{"compound": "CsTaS3", "space_group": "P63mc", "method": "r2SCAN+rVV10", "ΔEf [eV atom⁻¹]": -1.36}